According to r2SCAN, the neutral Va_Ge defect (site 2 of 3) in C1 Ge3 Si4 [R3m] (32-atom simulation cell, with respect to the elemental phases) has a defect formation enthalpy ΔHf of 3.12 eV.
According to PBE, Cu5 In3 O4 [P2] has a cell parameter a of 4.530 Å, a b of 7.356 Å, a length of lattice vector c of 6.311 Å, a calculated density of 5.798 g/cm^3, an average nearest-neighbor distance of 1.983 Å and an angle between the a and c axes of the conventional cell of 98.55 °.
At the PBE+D3(BJ) level, a sheet of TaSe2 [P63/mmc] (3 layers) shows a cleavage energy of 0.57 J m-2.
According to HSE06@PBE, Ba1 Cl2 F2 Sr1 (110) [Imma] (film 8.6 angstroms in thickness) has an electron affinity (EA) of 1.14 eV.
At the r2SCAN level, Cu3 Sn1 [Pmmn] (remark: doubtful: it includes the strain energy of another functional's geometry) shows an E_f of 0.03 eV atom⁻¹. In experiments on it, the formation enthalpy is -32.8 kJ/mol (orthorhombic Cu3Ti type).
At the LDA level, the (101) surface of Mg2Ni [I4/mcm] (7.9 Å film) shows a surface energy of 1.22 J m-2.
At the PBE level, the (010) surface of CaV2O6 [C2/m] (3.7 Å film) shows an electron affinity (EA) of 4.69 eV.
According to PBE+D3(BJ), Hf3 S5 Se3 Zr1 [Cm] has a volume per atom of 22.8 A^3/atom.